Crystal & System & Theory & Remark & Result \\
\hline
Ruddlesden-Popper Sr$_4$Ti$_3$O$_{10}$ supercell (2 f.u.) in which Ca replaces 1 of the Sr atoms & stress-free cell, P1, ideal RP setting with a ≤ b & DFT-PBEsol & not checked against measurements; includes local shifts around the defects & mean polar displacement of Ti along a 0.009 Å; mean polar displacement of Ti along b 0.026 Å; mean polar displacement of Ti along c 0.001 Å \\
rutile-type TiO$_2$ with 1 substitutional Y on the Ti sublattice and 1 interstitial Li per 16-formula-unit cell & most stable ordering identified (P1), optimized at zero stress, undistorted rutile axes labeled so that a ≤ b & DFT (LDA) & not checked against measurements; the rutile cell can't hold a distortion that may lower it; undoped rutile TiO2 comes out much too soft; includes local shifts around the defects & mean polar displacement of Ti along a 0.004 Å; mean polar displacement of Ti along b 0.005 Å; mean polar displacement of Ti along c 0.006 Å; ionic polarization from formal charges 3.5 μC/cm² \\
rutile TiO2 with 4 V for Ti and 1 Ti vacancy in 16 formula units & lowest arrangement found, stress-free, space group C2, the ideal rutile cell's axes a ≤ b & r2SCAN+rVV10 & not checked against measurements; functionals disagree on how polar it is; undoped rutile TiO2 comes out much too soft; includes local shifts around the defects & mean polar displacement of Ti along a 0.013 Å; mean polar displacement of Ti along b 0.013 Å; mean polar displacement of Ti along c 0.000 Å \\
anatase TiO$_2$ co-doped with 1 Dy and 1 Ta on Ti sites per 16 formula units & space group P1, fully optimized lattice, most stable atomic arrangement found, axes referred to ideal anatase with a ≤ b & DFT-PBEsol & not checked against measurements; includes local shifts around the defects & mean polar displacement of Ti along a 0.013 Å; mean polar displacement of Ti along b 0.008 Å; mean polar displacement of Ti along c 0.003 Å \\
BaTiO$_3$ (perovskite, 8 f.u. cell, 1 Zn in place of Ti, 2 La in place of Ba) & stress-free monoclinic Cm phase, most stable ordering found, pseudocubic frame with a ≤ b ≤ c & DFT (LDA) & not checked against measurements; includes local shifts around the defects & mean polar displacement of Ti along a 0.008 Å; mean polar displacement of Ti along b 0.077 Å; mean polar displacement of Ti along c 0.077 Å \\
Pb-doped BaTiO$_3$ perovskite (1 Pb replacing Ba per 8 f.u.) & equilibrium R3m lattice, pseudocubic axes a, b, c from shortest to longest & r2SCAN+rVV10 & not checked against measurements; includes local shifts around the defects & mean polar displacement of Ti along a 0.109 Å; mean polar displacement of Ti along b 0.109 Å; mean polar displacement of Ti along c 0.109 Å \\